Computed values

Task: estimate the r2SCAN result for interfacial Sn in the Ru(0001)/Ti-TiN(111) coincidence interface (Ti-terminated TiN) (A = 1.01 nm² per solute, coincidence lattice of 16:13 surface meshes, azimuthal rotation 13.9°, TiN strained by 0.3% and 0.3%) (remark: not checked against measurements; an idealized interface, with no sites tried inside the TiN; the conductor would break within itself first).
Answer: surface segregation energy, substitutional solute in bulk Ru to the Ru fracture surface, negative if bound -2.49 eV

Task: estimate the r2SCAN+rVV10 result for a free-standing ZrO2 slab (parent phase: polar orthorhombic Pca21, orientation: (001), cation layers: 6) (polar axis c, 1×2 cell, with 2 × (OH⁻ added on the positive face and H⁺ added on the negative face), doped with 1 Al for Zr and 1 interstitial H per 53 Å² cell, dopants in the middle layers) (remark: not checked against measurements).
Answer: average bond-vector change from doping in cation layer 1, counting from the positively polarized face 0.05 angstrom, average bond-vector change from doping in cation layer 2, counting from the positively polarized face 0.12 angstrom, average bond-vector change from doping in cation layer 3, counting from the positively polarized face 0.25 angstrom, average bond-vector change from doping in cation layer 4, counting from the positively polarized face 0.05 angstrom, average bond-vector change from doping in cation layer 5, counting from the positively polarized face 0.03 angstrom and average bond-vector change from doping in cation layer 6, counting from the positively polarized face 0.01 angstrom

Q: What does rev-vdW-DF2 give for an ordered monolayer of the carboxylic acid C11H5F17O2 (R-COOH → RCOO* + H*, R = 1H,1H,2H,2H-perfluorodecyl, H* on a surface anion) on bare monoclinic ZrO2(001) (2.48 molecules per nm², 2 per cell) (remark: this kind of calculation missed its lab check; such changes were mostly too negative; the surface may rebuild to a lower form; includes a rearrangement of the surface)?
A: The Φ_coated − Φ_uncoated (step in E_vac at zero band bending) is -0.40 eV.

Q: What does transition-state theory with Eckart tunneling on ωB97M-V//ωB97X-D3(BJ) give for the gas-phase silylation Cu(hfac)(cod) + SiH4 → Cu(SiH3)(cod) + Hhfac (Hhfac: hexafluoroacetylacetone (enol), cod: 1,5-cyclooctadiene, hfac: hexafluoroacetylacetonate) (remark: not checked against measurements)?
A: The log10 of the reaction efficiency k/k_coll at 100 °C in the high-pressure limit is -21.4, the log10 of the reaction efficiency k/k_coll at 200 °C in the high-pressure limit is -17.8, the log10 of the reaction efficiency k/k_coll at 300 °C in the high-pressure limit is -15.3 and the log10 of the reaction efficiency k/k_coll at 400 °C in the high-pressure limit is -13.6.

Task: estimate the r2SCAN result for an In atom (bonded to 6 O; 2.72 Å from the defect) at an O vacancy holding two H (charge +2; as one H on metal and a hydroxyl; the missing O was bonded to 3 In and 1 Zn; nearest metals Zn at 1.8 Å, In at 2.2 Å, In at 2.3 Å, In at 2.8 Å and In at 3.0 Å) in amorphous In-Zn-O with In:Zn = 1:1 (remark: not checked against measurements; a learned potential made the glass; without the cell's charged background, about 0.2 eV higher per unit of positive charge; with the core hole its sign may differ).
Answer: In 1s binding energy shift in the initial-state approximation, relative to the In mean in the pristine film -0.19 eV and initial-state In 1s core-level binding energy shift relative to the same atom in the defect-free structure 0.06 eV

Task: estimate the r2SCAN+rVV10//rev-vdW-DF2 result for the surface reaction SiHCl3_ads → SiCl3_ads + H_ads on single-crystal Rh(100) (remark: the same calculation in rev-vdW-DF2 missed its lab check; it probably has a faster way to split; the saddle is mainly another motion than the bond's breaking).
Answer: forward activation barrier from the adsorbed reactant 0.19 eV and transition-state energy referenced to the vapor-phase reactant -0.68 eV

Task: estimate the HSE06 on r2SCAN geometries result for a Ga atom (bonded to 4 O; 2.86 Å from the defect) at an O vacancy holding one H (charge -1; as H on metal; the missing O was bonded to 2 In and 2 Ga; nearest metals In at 1.6 Å, In at 2.1 Å, Ga at 2.2 Å, Ga at 2.3 Å and Zn at 3.4 Å) in a-InGaZnO (In:Ga:Zn = 2:3:1) (remark: such values missed their lab check; a learned potential made the glass; metals trap two of the electrons, and in HSE06 such forms are almost never as stable as charge +1; the sign means little, as η is near 1).
Answer: ⁷¹Ga QCC (C_Q) -15.4 MHz

Q: What does HSE06-D3(BJ)//r2SCAN+rVV10 give for the reaction ZrCp(NMe2)3 → Zr(C5H5)(NMe2)2* + NMe2* (dissociative adsorption) on clean buckled-dimer Ge(100)-p(2×2) (slab model with a 1.28 nm² lateral cell) (remark: r2SCAN+rVV10 missed its lab check on barriers; a higher saddle may lie on the way; the saddle covers only a later part of the step; the saddle covers only part of the step)?
A: The reverse barrier height Eb,rev is 0.30 eV.

Q: What does HSE06 ΔSCF on r2SCAN+rVV10 geometries give for a surface O atom (bonded to H and 2 Ti; level with the adsorbate-free surface's top heavy atom) beside reacted acetic acid (split into C2H3O2 (on Ti) and H (on O)) on clean rutile-TiO2(110) slab (adsorbate coverage of 0.87 per nm²) (remark: other products may be lower)?
A: The O 1s binding energy (referenced to the vacuum level of the adsorbate-free surface, calibrated to one measured line) is 537.42 eV and the oxygen 1s core-electron binding energy shift (ΔCEBE) from the same level in the substrate is 1.28 eV.

Task: estimate the HSE06 on r2SCAN geometries result for an H atom (neighbours Zn at 1.70 Å (which has 3 O), Ga at 1.72 Å (4 O); nearest O at 2.50 and 2.55 Å) at interstitial H (charge -1; as H on metal; nearest metals Zn at 1.7 Å, Ga at 1.7 Å, Ga at 2.7 Å, Zn at 2.8 Å and Zn at 3.1 Å) in amorphous Ga-Zn-O with Ga:Zn = 1:2 (remark: such values missed their lab check, which had only other elements; a learned potential made the glass; usually not the lowest form at this charge).
Answer: C_Q (e²qQ/h) of ²H 0.068 MHz and electric-field-gradient (EFG) asymmetry η 0.26

Task: estimate the r2SCAN+rVV10 result for the reaction H2S(g) → SH* + H* (dissociative adsorption) at facing atoms of two dimer rows (bare Si and bare Si) on 2×1 reconstruction of the clean Si(001) surface (slab model with a 2.36 nm² lateral cell) (remark: a state with two lone dangling bonds may have a lower, spin-polarized form).
Answer: ΔE_ZPE of the product state, referenced to the separated reactants 0.08 eV

Task: estimate the PBEsol result for the band of the Si-O stretch of OH bonded to Si (the higher in wavenumber of 2 such; one mode per cell) at the reacting site after the step O-SiH3* + H2O → O-SiH2(OH)* + H2 (earlier: SiH3(NiPr2) binds at O-H and loses NiPr2 as HNiPr2) on α-cristobalite SiO2(101) with a single-silanol density of 4.9 nm⁻² (computational cell 1.6 nm² in area) (remark: the product may have lower forms).
Answer: mean bond length ⟨r⟩ of the stretching bonds 1.625 angstrom

Q: What does HSE06 at r2SCAN's lattice give for a carbon–aluminum defect pair (CSi–AlSi) in 3C-SiC (space group F-43m, cubic) (3C polytype, charge -1, Cs symmetry, local vibrational mode: the highest of 4, mostly of atoms other than the defect's C, in a phonon gap) (remark: its lab check passed, but had no case like this)?
A: The mode frequency (harmonic) is 717 cm^-1.

Task: estimate the HSE06 result for interstitial As in zinc-blende ZnS (space group F-43m).
Answer: As–S nearest-neighbour bond length for charge +1 2.28 angstrom, As–S nearest-neighbour bond length for charge 0 2.17 angstrom and As–S nearest-neighbour bond length for charge -1 2.21 angstrom

Q: What does r2SCAN on HSE06 geometries give for a niobium–aluminum defect pair (NbSn–AlSn) in tetragonal rutile SnO2 (charge +1, spin 1/2, about Cs symmetry, nucleus: Sn with 6 O at 2.01 to 2.22 Å, 2.22 Å from the atom with the most spin)?
A: The Voronoi atomic spin population ρ is -0.006 electrons.

Task: estimate the r2SCAN+rVV10 result for atomic N adsorbed on AlN(0001), with three F for every four top Al atoms (1.00 adsorbates per nm²) (remark: the slab has an unscreened polarization field; a bond of the surface opens).
Answer: surface preparation energy (distortion to the adsorption geometry) 2.05 eV, interaction energy between the distorted adsorbate and distorted surface -4.56 eV, nonlocal correlation contribution to the adsorption energy (dispersion) -0.12 eV, change in vibrational zero-point energy (ZPE) due to adsorption 0.11 eV and maximum harmonic frequency of the adsorbate 1017 cm^-1

Task: estimate the PBEsol on HSE06 geometries result for C on Al's site next to Mg on Al's site in α-Al2O3 (space group R-3c) (charge +2, spin 1, about C1 symmetry, nucleus: Mg with 6 O at 1.94 to 2.25 Å, part of the defect, 1.97 Å from the atom with the most spin).
Answer: Voronoi atomic spin population ρ -0.001 electrons

Task: estimate the optB88-vdW on rev-vdW-DF2 geometries result for an ordered monolayer of the carboxylic acid C7H5F9O2 (R-COOH → RCOO* + ½ H2, R = 1H,1H,2H,2H-perfluorohexyl) on bare (110) surface of RuAl (grafting density 3.19 molecules/nm², 2 per simulation cell) (remark: this kind of calculation missed its lab check; r2SCAN+rVV10's magnetism here may be an artefact; such changes were mostly too negative; noisy by about 0.05 eV).
Answer: work function change upon coating 0.88 eV

Q: What does PBEsol ΔSCF on r2SCAN+rVV10 geometries give for a Ti atom (bonded to 4 O, and to O of the surface) of intact adsorbed Ti(OMe)4 on hydroxylated monoclinic HfO2(-111) surface (2.3 terminal OH/nm², 2.3 bridging OH/nm²) (adsorbate coverage of 0.76 per nm²) (remark: its lab check passed, but had no case like this; its calibration, in a metal, may not carry over; a bond of the surface opens; less sure, as electrons probably drifted into a level that the hole pulls down; less sure for a transition metal in a compound)?
A: The Ti 2p3/2 binding energy (referenced to the vacuum level of the adsorbate-free surface, calibrated to one measured line) is 462.83 eV.

Q: What does PBEsol ΔSCF on r2SCAN+rVV10 geometries give for a Si atom (bonded to 3 Cl and Si; one of 2 alike) of intact adsorbed Si2Cl6 on clean W(110) (adsorbate coverage of 0.88 per nm²) (remark: its lab check passed, but had no case like this; at best metastable, as a reacted form is lower)?
A: The Si 2p3/2 binding energy (referenced to the Fermi level, calibrated to one measured line) is 102.41 eV.

Task: estimate the r2SCAN molecular dynamics result for a PKA on the N sublattice of Si2N2O (200-atom sinoite supercell with a > b > c at 0 K, struck atom 3-fold coordinated by Si, momentum along [-0.17 1 -0.64], at 54° to the direction of a bonded atom, initial line of flight passing 1.4 Å from the Si atom 1.0 Å ahead) (remark: this method missed its lab check in oxides; an atom ends near the limit at which its site counts as vacant).
Answer: TDE for Frenkel pair production (PKA or any other atom) 16.4 eV

Task: estimate the r2SCAN result for an O atom (bonded to 1 In, 1 Ga and 2 Zn at 1.88 to 2.23 Å) in a-InGaZnO (In:Ga:Zn = 5:1:6) (defect-free, melt-quenched sample 5) (remark: such values missed their lab check; a learned potential made the glass).
Answer: NQCC C_Q for ¹⁷O 1.79 MHz and electric-field-gradient (EFG) asymmetry η 0.75

Q: What does r2SCAN give for a fluorine–silicon defect pair (F_i–Si_Ga) in indium gallium zinc oxide (InGaZnO4) (space group P2/m, monoclinic) (cation-ordered structure, total magnetic moment 1 μB for q = +1 and 0 μB for q = 0, metastable configuration at q = 0) (remark: the same atoms are lower as another defect; one charge would lose its carrier to a band; such values missed their lab check)?
A: The E_rel (q = 0, from the q = +1 geometry) is 1.41 eV.

Task: estimate the HSE06 on r2SCAN+rVV10 geometries result for a bilayer of WSiGeN4 (N-Si-N-W-N-Ge-N from the bottom) on WSi2N4 in AbBcBbA CbBaBbC stacking (site order bottom to top, uppercase = anion, coherently strained layers) (remark: not checked against measurements).
Answer: calculated VBM–CBM gap 2.4 eV

Task: estimate the harmonic transition-state theory on RPBE//rev-vdW-DF2 result for Si2H6* → 2 SiH3* on Br-precovered Mo(321) (6.3 Br/nm²) (slab area 1.11 × 10⁻¹⁴ cm² per cell) (remark: the barrier may be far too high, as the path may not begin at the reactant's lowest pose; the layer rearranges into a higher form than its reference, and a lower one may exist; only an estimate, as no saddle converged).
Answer: common logarithm of the reaction probability per surface collision from the gas phase at 300 °C, layer blocking not included -12.1

Task: estimate the r2SCAN+rVV10//rev-vdW-DF2 result for the dissociation of adsorbed SiH4 into adsorbed SiH3 and H on I-covered, Si-terminated tetragonal MoSi2(112) (6.5 I nm⁻²) (slab area 1.24 × 10⁻¹⁴ cm² per cell) (remark: the same calculation in rev-vdW-DF2 missed its lab check on clean surfaces' barriers; the layer has a lower arrangement that the search missed; the surface itself rearranges; it binds differently on the clean surface).
Answer: difference in gas-referenced transition-state energy between the covered and clean surfaces (covered − clean) 0.74 eV

Task: estimate the DD-PBE0 on HSE06 geometries result for a nitrogen–aluminum defect pair (NB–AlB) in h-BN (space group P6_3/mmc, hexagonal) (at the measured lattice, charge -1, spin 1/2, about C1 symmetry, nucleus: Al with 3 N at 1.80 Å, part of the defect, 2.41 Å from the atom with the most spin) (remark: this charge is never the stable one; a lower, rearranged state exists).
Answer: ²⁷Al nuclear quadrupole coupling constant (NQCC) 6.77 MHz and Voronoi atomic spin population ρ 0.251 electrons

Task: estimate the r2SCAN result for polar orthorhombic (Pca21) ZrO2 with Ti on 12.5% of the cation sites (Zr28Ti4O64 SQS (one configuration), (111) film strained biaxially by -2%, collective polarization reversal with role reversal of polar and spacer layers) (remark: not checked against measurements).
Answer: switching barrier Eb 25.9 meV per formula unit, energy difference between the reversed and initial states at fixed dopant positions -0.7 meV per formula unit and switched charge density along c divided by two (Ps) 56.0 μC/cm2

Task: estimate the r2SCAN+rVV10//rev-vdW-DF2 result for the reaction CH3OH* → CH3O* + H* on Hf/N-terminated HfN(100) (remark: not checked against measurements).
Answer: ΔEr (each adsorbed species calculated separately) -1.71 eV

Q: What does PBEsol (partly with r2SCAN force constants) + T-matrix give for boron in an interstitial position (B_i) in wurtzite GaN (space group P6_3mc, hexagonal) (q = +1) (remark: not checked against measurements; the defect's scattering is probably a little low; a charged defect's resonance can depend on the cell's size)?
A: The frequency of the lowest phonon-scattering resonance, sharp or broad, determined from scattering phase shifts is 3.8 THz.

Task: estimate the HSE06 result for Si on C's site near the interface of nitrided SiO2 on the polar faces of 4H-SiC (3.8 Å into the 4H-SiC from interface 1, the Si face, (0001), of 4H-SiC against nitrided SiO2, at a site bonded to 4 Si) (remark: one site in one model).
Answer: spin-only total magnetic moment of the supercell, charge state 0 0.00 Bohr magnetons, nearest-neighbour distance of the Si atom (Si–Si), q = 0 2.152 angstrom and partial charge of the silicon atom from intrinsic atomic orbitals, charge state 0 -0.24 e

Q: What does LC-ωPBE-D3(BJ)/SMD//B3LYP-D4 give for Si–Ge bond cleavage in Si(GeH3)3-GeH3 (SiGe cluster model) by HF2⁻ and NH4⁺ in aqueous solution (microsolvated by 3 additional H2O, c(preassociated etchant) = 1 mol/L, competing associative path, not the lowest path found) (remark: this method missed its lab check; ωB97M-V's barriers for Ge and SiGe are far above those from measured etch rates)?
A: The overall free-energy barrier ΔG‡ (25 °C, largest climb from the reactants or any earlier minimum) is 132.5 kJ/mol.